Calculations on Tm2Fe12P7 (space group P-6) with r2SCAN yield a nearest neighbours (Fe–P) of 2.18 Å and a nearest neighbours (Tm–P) of 2.81 Å. With r2SCAN, we obtain for tetragonal TiNi5Al2 (space group I4/mmm, #139) a nearest neighbours (Ni–Al) of 2.46 Å, a nearest neighbours (Ni–Ni) of 2.53 Å and a nearest neighbours (Ti–Ni) of 2.53 Å. With r2SCAN+rVV10, we obtain for orthorhombic CsCuSe4 (space group P212121, #19) a nearest neighbours (Se–Se) of 2.37 Å, a nearest neighbours (Cu–Se) of 2.38 Å and a nearest neighbours (Cs–Se) of 3.59 Å. Calculations on monoclinic MnNb2O6 (space group C2/m, #12) with r2SCAN+U yield a nearest neighbours (Nb–O) of 1.80 Å and a nearest neighbours (Mn–O) of 2.09 Å. Calculations on triclinic Na2LiIBr6 (space group P1, #1) with r2SCAN+rVV10 yield a nearest neighbours (Li–Br) of 2.48 Å, a nearest neighbours (I–Br) of 2.64 Å and a nearest neighbours (Na–Br) of 2.76 Å. Calculations on hexagonal Hf6PtSe2 (space group P-62m, #189) with r2SCAN yield a nearest neighbours (Hf–Pt) of 2.65 Å and a nearest neighbours (Hf–Se) of 2.81 Å. Calculations on orthorhombic Sc3MgO (space group Cmmm, #65) with r2SCAN yield a nearest neighbours (Sc–O) of 2.19 Å and a nearest neighbours (Mg–Mg) of 3.07 Å. With r2SCAN, we obtain for TiNbB2 (space group Amm2) a nearest neighbours (B–B) of 1.84 Å, a nearest neighbours (Ti–B) of 2.38 Å and a nearest neighbours (Nb–B) of 2.39 Å. With r2SCAN, we obtain for orthorhombic LaCu3Ga2 (space group Cmmm, #65) a nearest neighbours (Cu–Cu) of 2.53 Å, a nearest neighbours (Cu–Ga) of 2.60 Å and a nearest neighbours (La–Cu) of 3.03 Å. Calculations on Ca3Cu9Ga2 (space group Immm) with r2SCAN yield a nearest neighbours (Cu–Cu) of 2.43 Å, a nearest neighbours (Cu–Ga) of 2.45 Å and a nearest neighbours (Ca–Cu) of 2.85 Å. Calculations on Ti2Rh2Sn (space group P4/mbm) with r2SCAN yield a nearest neighbours (Ti–Rh) of 2.62 Å and a nearest neighbours (Rh–Sn) of 2.88 Å. With r2SCAN, we obtain for Pd8Al2Ge (space group Immm) a nearest neighbours (Pd–Al) of 2.55 Å and a nearest neighbours (Pd–Ge) of 2.58 Å. Calculations on cubic Sc4Ir7Ge6 (space group Im-3m, #229) with r2SCAN yield a nearest neighbours (Ir–Ge) of 2.54 Å and a nearest neighbours (Sc–Ir) of 2.88 Å. Calculations on monoclinic MgIrCl6 (space group C2, #5) with r2SCAN+rVV10 yield a nearest neighbours (Ir–Cl) of 2.32 Å and a nearest neighbours (Mg–Cl) of 2.47 Å. Calculations on CeIr2 (space group Fd-3m) with r2SCAN yield a nearest neighbours (Ir–Ir) of 2.68 Å and a nearest neighbours (Ce–Ir) of 3.14 Å. Calculations on UNb2O7 (space group Cmcm) with r2SCAN+U yield a nearest neighbours (Nb–O) of 1.80 Å and a nearest neighbours (U–O) of 2.29 Å. Calculations on orthorhombic Ca3Sb4 (space group Cmcm, #63) with r2SCAN+rVV10 yield a nearest neighbours (Sb–Sb) of 3.06 Å and a nearest neighbours (Ca–Sb) of 3.16 Å. With r2SCAN+U+rVV10, we obtain for triclinic CoSeO4·5H2O (space group P-1, #2) a nearest neighbours (H–O) of 0.97 Å, a nearest neighbours (Se–O) of 1.64 Å and a nearest neighbours (Co–O) of 2.02 Å. With r2SCAN, we obtain for tetragonal La5InAl2 (space group I4/mcm, #140) a nearest neighbours (Al–Al) of 2.74 Å, a nearest neighbours (La–Al) of 3.28 Å and a nearest neighbours (La–In) of 3.45 Å. Calculations on monoclinic Ba2CaPuO6 (space group C2/m, #12) with r2SCAN+U yield a nearest neighbours (Pu–O) of 2.06 Å, a nearest neighbours (Ca–O) of 2.31 Å and a nearest neighbours (Ba–O) of 2.70 Å. With r2SCAN+rVV10, we obtain for Ba2IrN (space group P4/mmm) a nearest neighbours (Ir–N) of 1.88 Å and a nearest neighbours (Ba–N) of 2.84 Å. With r2SCAN+rVV10, we obtain for K3La2BiS6 (space group C2/m) a nearest neighbours (Bi–S) of 2.86 Å, a nearest neighbours (La–S) of 2.90 Å and a nearest neighbours (K–S) of 3.19 Å. Calculations on Mg2ZrRh3 (space group P4/mmm) with r2SCAN yield a nearest neighbours (Mg–Rh) of 2.69 Å and a nearest neighbours (Zr–Rh) of 2.75 Å. Calculations on tetragonal Na2MnAlS4 (space group I-4, #82) with r2SCAN yield a nearest neighbours (Al–S) of 2.26 Å, a nearest neighbours (Mn–S) of 2.29 Å and a nearest neighbours (Na–S) of 2.74 Å. Calculations on hexagonal Ti4C3S (space group P63/mmc, #194) with r2SCAN yield a nearest neighbours (Ti–C) of 2.10 Å and a nearest neighbours (Ti–S) of 2.51 Å. With r2SCAN, we obtain for NbZn3Ga3 (space group R-3m) a nearest neighbours (Nb–Ga) of 2.71 Å and a nearest neighbours (Zn–Zn) of 2.71 Å. Calculations on orthorhombic CoNi14As (space group Amm2, #38) with r2SCAN yield a nearest neighbours (Ni–Ni) of 2.45 Å, a nearest neighbours (Co–Ni) of 2.46 Å and a nearest neighbours (Co–As) of 2.47 Å. Calculations on tetragonal BaCu5GaP2 (space group P4/mmm, #123) with r2SCAN yield a nearest neighbours (Cu–P) of 2.30 Å, a nearest neighbours (Cu–Cu) of 2.55 Å, a nearest neighbours (Cu–Ga) of 2.55 Å and a nearest neighbours (Ba–P) of 3.38 Å. Calculations on Na3AgF7 (space group Cm) with r2SCAN yield a nearest neighbours (Ag–F) of 1.93 Å and a nearest neighbours (Na–F) of 2.12 Å. Calculations on tetragonal V2FeRh (space group P4/mmm, #123) with r2SCAN yield a nearest neighbours (V–Fe) of 2.52 Å and a nearest neighbours (V–Rh) of 2.64 Å. With r2SCAN, we obtain for orthorhombic CsMgAcF6 (space group Imma, #74) a nearest neighbours (Mg–F) of 1.98 Å, a nearest neighbours (Ac–F) of 2.44 Å and a nearest neighbours (Cs–F) of 3.02 Å. With r2SCAN, we obtain for rhombohedral CaRhPd2Ga4 (space group R-3m, #166) a nearest neighbours (Pd–Ga) of 2.57 Å, a nearest neighbours (Rh–Ga) of 2.59 Å and a nearest neighbours (Ca–Ga) of 3.09 Å.